Computed values

[HSE06] beta-Si3N4, arsenic substituting for nitrogen (As_N), on the N site with 3 Si neighbours at a mean 1.74 Å, net spin 1 μB at charge +1 and 0 μB at charge 0, in a metastable form at charge +1 (remark: one charge is never the lowest (negative U); such energies were too low in their lab check): vertical emission energy if radiative (electron capture at charge +1) = 3.45 eV, vertical photoionization energy (hole release from charge +1) = 2.32 eV
[PBEsol ΔSCF on r2SCAN+rVV10 geometries] clean (110) surface of NiAl, O atom (bonded to H and C, and to Al of the surface) of intact adsorbed HCOOH, coverage 1.08 per nm² (remark: not checked against measurements): core-level O 1s binding-energy shift (relative to O bonded to H and C in gaseous HCOOH, after adding the adsorbate-free surface's work function) = -3.14 eV
[scalar-relativistic r2SCAN] Ga–Zr pair (neutral atoms, isolated), lowest electronic state found, spin-unrestricted: expectation value of S² (0.3 Å apart) = 3.75, expectation value of S² (0.35 Å apart) = 0.75, expectation value of S² (0.4 Å apart) = 0.89, expectation value of S² (0.45 Å apart) = 0.76, expectation value of S² (0.5 Å apart) = 0.76, expectation value of S² (0.6 Å apart) = 3.76
[HSE06] wurtzite ZnS, stress-free (remark: not checked against measurements): longitudinal sound speed along c at open circuit = 5.95 km/s